* Si(001) 2x1 (rest of the surface covered with Cl), reaction SiH3Cl(g) → SiH2Cl* + H* (dissociative adsorption) at the two atoms of one dimer (bare Si and bare Si), cell area 2.36 nm²: r²SCAN+rVV10 ZPE contribution to Ea (from the adsorbed state) -0.03 eV, ZPE(TS) − ZPE(separated reactants) 0.00 eV, ΔZPE_ads (pre-reaction state) 0.03 eV, zero-point correction to the reaction energy (from the separated reactants to the product) 0.05 eV
* amorphous Si3N4 with 4.3 NH2 and 4.3 NH per nm², reaction N-H* + MoO2Cl2 → N-MoO2Cl* + HCl at a full inhibitor layer of 2,2,6,6-tetramethyl-3,5-heptanedione (enol) (bound by Hthd + NH2* → C11H19O2* + NH3; 1.7 per nm²), 1.16 nm² cell: optB88-vdW//r²SCAN+rVV10 (remark: not checked against measurements; its edge-sharing tetrahedra may be unusually reactive; one patch of a glass that a learned potential made; the slab has a lower form) overall energy change of reaction from isolated reactants to isolated products 1.03 eV